Calculated properties

When a substitutional aluminum impurity at the nickel site (Al_Ni) (site 2 of 2) in Sc4CoNi3 [P4/mmm] (1 of 12 replaced) is calculated with MS-B86bl (remark: doubtful), the net magnetic moment of the simulation cell (spin only) is 1.9 μ_B. When the neutral hydrogen interstitial (H_i) in MgZnGe3O8 [Cm] (26-atom supercell) is calculated with DFT-r2SCAN, the calculated largest Eg near the Fermi energy is 3.258 eV and the calculated E_LUMO − E_HOMO is 0.000 eV. We ran r2SCAN+D3(BJ) on a substitutional iridium impurity at the tantalum site (Ir_Ta) in Ta2PdS6 [C2/m] (1 of 6 replaced) and found that its ΔE_sub is 3.9 eV. When a neutral silicon-site vacancy (V_Si) in Ni9SiSb2 [P4/mmm] (relative to the pure elements, supercell of 48 atoms) is calculated with DFT-PBEsol, the defect formation enthalpy ΔHf is 3.2 eV. We ran DFT-r2SCAN on NiCu5Al6 [Cmmm] and found that its lattice parameter along the a axis is 4.200 Å, its cell parameter along the b axis is 12.58 Å, its c-axis length is 5.754 Å, its ρ_calc is 5.880 g cm⁻³, its average distance from each atom to its closest neighbor is 2.525 Å and its separation of the closest pair of atoms is 2.505 Å. When Ta2Ag [P-1] is calculated with HSE12s, the density of electronic states g(E) within roughly 0.4 eV on either side of the Fermi level is 0.671 states/eV per atom. We ran rVV10 on a substitutional zinc impurity at the copper site (Zn_Cu) in YCu3Se3 [R-3] (1 of 12 replaced) (remark: doubtful: it includes the strain energy of another functional's geometry) and found that its ΔE_sub is 0.9 eV. When a substitutional carbon impurity at the oxygen site (C_O) (4-fold site) in HP-clinoenstatite magnesium metasilicate (8.33% C doping) is calculated with AM05, the calculated E_LUMO − E_HOMO is 1.184 eV. When a substitutional arsenic impurity at the selenium site (As_Se) (site 3 of 4) in Hf3TiSe8 [P-3m1] (1 of 24 replaced) is calculated with HSE06+D3(BJ), the calculated largest Eg near the Fermi energy is 0.206 eV and the calculated E_LUMO − E_HOMO is 0.000 eV. We ran DFT-HSE06 on La substituting for Y (site 1 of 2) in YPtAs [P63/mmc] (1 in 12) and found that its ΔE_sub is -0.2 eV. We ran DFT-r2SCAN on a neutral tungsten-site vacancy (V_W) (next to 5 Ge and 5 Si) in WGeSi [I4mm] (relative to the pure elements, supercell of 36 atoms) and found that its defect formation enthalpy ΔHf is 2.7 eV. When a (110) slab of MoPtPd [Imm2] (slab thickness = 11.2 Å) is calculated with r2SCAN+SOC (remark: doubtful: it includes the strain energy of another functional's geometry), the surface energy σ is 2.1 J m⁻².